Computed values

crystal; system; method; remark; result
O vacancy in the interfacial region of orthorhombic Hf₀.₅Zr₀.₅O₂(100) on amorphous SiO₂; 1.8 Å into the amorphous SiO2 from interface 1, total charge 0, reaction: Si-Si + HF → Si-F + H-Si; HSE; "one path at one site in one model; an end point may not be fully relaxed; may include a change elsewhere in the stack; not checked against measurements"; "EIS relative to neutral site + HF(g) -0.23 eV; transition-state energy relative to the isolated neutral site and gas-phase HF 1.50 eV"
regular Si–Si bond near the relaxed Si₀.₅Ge₀.₅(001)/SiO₂ interface; 0.7 Å into the Si0.5Ge0.5 from interface 2, total charge 0, reaction: Si-Si + HF → Si-F + H-Si; HSE; "one path at one site in one model; not checked against measurements"; "EIS relative to neutral site + HF(g) 0.18 eV; transition-state energy relative to the isolated neutral site and gas-phase HF 1.82 eV; final-state energy on the reaction path, measured from the unreacted neutral site and isolated HF 0.09 eV"
regular arsenic-arsenic bond near the interface of Al₂O₃ with the arsenic-terminated (001) face of In₀.₅Ga₀.₅As; 1.2 Å into the In0.5Ga0.5As from interface 2, the lower As-terminated (001) face of In0.5Ga0.5As against Al2O3, total charge 0, reaction: among the atoms of As-As + HF, a step that breaks As-H, As-As and Al-F and forms As-As, As-H, Al-O, Al-F, O-Al and Al-F; r²SCAN; "one path at one site in one model; not checked against measurements"; "EIS relative to neutral site + HF(g) -0.95 eV; final-state energy on the reaction path, measured from the unreacted neutral site and isolated HF -1.90 eV"
a regular Si-O bond near the interface of SiO2 on Si0.75Ge0.25(001) strained to Si; 0.8 Å into the amorphous SiO2 from interface 1, total charge 0, reaction: Si-O + HF → Si-F + H-O; RPBE; "one path at one site in one model; not checked against measurements"; "EIS relative to neutral site + HF(g) 0.35 eV; transition-state energy relative to the isolated neutral site and gas-phase HF 1.99 eV; final-state energy on the reaction path, measured from the unreacted neutral site and isolated HF 1.69 eV"